First-principles data

When tricarbonyl(trimethylenemethane)ruthenium adsorbed on a full inhibitor layer of butanethiol (bound by BuSH → C4H9S* + H*; 5.1 per nm²), less one molecule per cell, on bare C54-TiSi₂(001) slab (A = 1.57 nm² per cell) is calculated with optB88-vdW//r2SCAN+rVV10 (remark: not checked against measurements; includes a rearrangement of the surface; the slab has a lower form), the molecular adsorption energy (negative if bound) is -0.60 eV. When the gas-phase reaction Ni(Me-amd)2 → Ni(Me-amd) + Me-amd (Me-amd: N,N'-dimethylacetamidinate) is calculated with r2SCAN-D4//PBE0-D3(BJ) (remark: not checked against measurements), the reaction enthalpy at 298 K is 368.8 kJ/mol. We ran LC-ωPBE-D3(BJ)/SMD//B3LYP-D4 on the aqueous cleavage of the Ge-O bond of Ge(OH)2F-OSiH3 (a cluster model of SiGe's oxide) by HF with H3O⁺ (3 further explicit waters, etchant at 1 mol/L, its parts already together, associative path) (remark: this method missed its lab check) and found that its Gibbs energy of the fourth intermediate relative to the separated reactants (adduct, 25 °C) is 18.0 kJ/mol, its Gibbs energy of the fifth intermediate relative to the separated reactants (adduct, 25 °C) is 26.0 kJ/mol, its Gibbs energy of the sixth transition state relative to the separated reactants (Ge-O breaks, 25 °C) is 43.0 kJ/mol and its Gibbs energy of the product complex relative to the separated reactants (25 °C) is 22.7 kJ/mol. When P on N's site in β-Si3N4 (space group P63/m) (on the N site with 3 Si neighbours at a mean 1.73 Å, net spin 0 μB at charge +2 and 1 μB at charge +1) is calculated with HISS (remark: one charge is never the lowest (negative U); such values missed their lab check), the vertical emission energy if radiative (electron capture at charge +2) is 2.27 eV, the vertical photoionization energy (electron release from charge +1) is 6.41 eV, the vertical emission energy if radiative (hole capture at charge +1) is 0.22 eV and the vertical photoionization energy (hole release from charge +2) is 4.36 eV. We ran vdW-DF2 on MeSH adsorbed on bare Ru(0001) (molecular adsorption, coverage 0.99 nm⁻²) (remark: at best metastable, as a reacted form is lower in r2SCAN+rVV10) and found that its shortest bond from adsorbate S to surface Ru is 2.45 Å. When the etch step (*Si)2(*SiCl)SiCl + H2O(g) → (*Si)2(*SiCl)Si(OH) + HCl(g) (H2O replacing Cl) on Si(100)-(2×1), with one Cl on each dimer atom (1.18 nm² cell) is calculated with r2SCAN+rVV10, the Si-O distance at the transition state (a bond that the reaction forms) is 1.81 Å, the Cl-H distance at the transition state (a bond that the reaction forms) is 1.92 Å, the O-H distance at the transition state (a bond that the reaction breaks) is 1.01 Å and the Si-Cl distance at the transition state (a bond that the reaction breaks) is 2.73 Å. When a Zn atom (bonded to 4 O at 1.92 to 2.13 Å) in a-InGaZnO (In:Ga:Zn = 2:1:1) (quenched sample no. 6, free of defects) is calculated with HSE06 on r2SCAN geometries (remark: such values missed their lab check; a learned potential made the glass; the sign means little, as η is near 1), the quadrupole coupling C_Q of ⁶⁷Zn is -27.5 MHz. When gaseous InI2 is calculated with ωB97M-V//PBE0-D3(BJ), the ground-state spin multiplicity is 2.